First-principles data

Within DFT-r2SCAN, an In atom (neighbours O at 2.12, 2.13, 2.17, 2.19 and 2.22 Å; H at 2.05 Å; nearest metal In at 2.97 Å; 2.05 Å from the defect) at an O vacancy holding one H (charge 0; as H on metal; the missing O was bonded to 2 In and 2 Ga; nearest metals Ga at 1.8 Å, In at 2.0 Å, In at 2.3 Å, Ga at 2.5 Å and Ga at 3.7 Å) in a-In-Ga-O (cation ratio In:Ga = 1:2) (remark: not checked against measurements; a learned potential made the glass; it may ionize in a larger cell; this method's Ga and In couplings were 30 to 70% too small in two measured radicals; the isotropic part lacks core polarization; this form is never the stable one in HSE06) is found to have an isotropic ¹¹⁵In hyperfine coupling of 115 MHz, a principal ¹¹⁵In hyperfine value (smallest in size) of 109 MHz, a principal ¹¹⁵In hyperfine value (middle in size) of 110 MHz and a principal ¹¹⁵In hyperfine value (largest in size) of 128 MHz.
Within DFT-r2SCAN, the metal with the most spin at an O vacancy holding one H (charge 0; with one electron trapped on metals) in a-InGaZnO4 at a low density of 5.53 g/cm³ (remark: not checked against measurements; a learned potential made the glass; this method's Ga and In couplings were 30 to 70% too small in two measured radicals; the isotropic part lacks core polarization; such forms are almost never the stable ones; most sites may ionize in a larger cell; some sites aren't minima in HSE06) is found to have an isotropic ¹¹⁵In hyperfine coupling (mean over the 3 sites where it's bonded to 4 O and 1 H) of 4260 MHz and an isotropic ¹¹⁵In hyperfine coupling (mean over the 3 sites where it's bonded to 5 O) of 3716 MHz.
Within HSE06 on r²SCAN geometries, an In atom (neighbours O at 2.11, 2.12, 2.14 and 2.18 Å; H at 1.98 Å; nearest metal Ga at 3.18 Å; 1.98 Å from the defect) at an O vacancy holding one H (charge 0; as H on metal; the missing O was bonded to 1 In, 1 Ga and 1 Zn; nearest metals Zn at 1.7 Å, Ga at 2.0 Å, In at 2.6 Å, Ga at 3.1 Å and Ga at 3.3 Å) in amorphous multicomponent oxide with In, Ga and Zn cations in a mole ratio of 1:2:1 (remark: not checked against measurements; a learned potential made the glass; it may ionize in a larger cell; this method's Ga and In couplings were 30 to 70% too small in two measured radicals; the isotropic part lacks core polarization; this form is never the stable one in HSE06) is found to have an isotropic ¹¹⁵In hyperfine coupling of 1090 MHz, a principal ¹¹⁵In hyperfine value (smallest in size) of 1065 MHz, a principal ¹¹⁵In hyperfine value (middle in size) of 1067 MHz and a principal ¹¹⁵In hyperfine value (largest in size) of 1137 MHz.
Within HSE06 on r²SCAN geometries, an In atom (neighbours O at 2.08, 2.21, 2.23, 2.24, 2.25 and 2.25 Å; nearest metal Zn at 3.08 Å; 5.99 Å from the defect) at an O vacancy holding one H (charge 0; as H on metal; the missing O was bonded to 1 In, 1 Ga and 2 Zn; nearest metals Ga at 1.9 Å, Zn at 2.0 Å, Zn at 2.3 Å, In at 2.8 Å and Ga at 3.6 Å) in amorphous multicomponent oxide with In, Ga and Zn cations in a mole ratio of 1:3:6 (remark: not checked against measurements; a learned potential made the glass; it may ionize in a larger cell; this method's Ga and In couplings were 30 to 70% too small in two measured radicals; the isotropic part lacks core polarization; this form is never the stable one in HSE06) is found to have an isotropic ¹¹⁵In hyperfine coupling of 45.5 MHz, a principal ¹¹⁵In hyperfine value (smallest in size) of 45.1 MHz, a principal ¹¹⁵In hyperfine value (middle in size) of 45.3 MHz and a principal ¹¹⁵In hyperfine value (largest in size) of 46.0 MHz.